formula & case & functional & remark & C_Q (e²qQ/h) of ¹⁷O [MHz] \\
\hline
non-crystalline InGaZnO$_4$ formed by cooling at 270 kelvin per picosecond & O atom (bonded to 2 In, 1 Ga and 1 Zn; 3.05 Å from the defect) at interstitial H (charge -1; as H on metal; nearest metals Zn at 1.6 Å, In at 1.9 Å, Zn at 2.9 Å, In at 3.1 Å and Ga at 3.2 Å) & LAK on r2SCAN geometries & such values missed their lab check; a learned potential made the glass; usually not the lowest form at this charge; the sign means little, as η is near 1 & 2.89 \\